{"compound": "orthorhombic FeMnO3", "space_group": "No. 73", "method": "r2SCAN+U", "electron effective mass along c [m0]": 1.9, "me* along b [m0]": 15, "conduction-band effective mass along a [m0]": 20}
{"compound": "LiScHfS4", "space_group": "Imma", "method": "hybrid DFT (HSE06)", "computed band gap Eg [eV]": 2.14}
{"compound": "hexagonal Ho5Ge3C", "space_group": "No. 193", "method": "DFT (r2SCAN)", "Ho 5d PDOS per atom integrated over occupied states": 2.0, "Ge 4s PDOS per atom integrated over occupied states": 1.4, "barycentre of the filled part of the Ge 4s band referenced to the Fermi energy [eV]": -8.10, "Ge 4p PDOS per atom integrated over occupied states": 3.2, "barycentre of the filled part of the Ge 4p band referenced to the Fermi energy [eV]": -1.86, "C 2p PDOS per atom integrated over occupied states": 3.3}
{"compound": "orthorhombic TcBr4", "space_group": "No. 61", "method": "r2SCAN+rVV10", "compression modulus [GPa]": 16}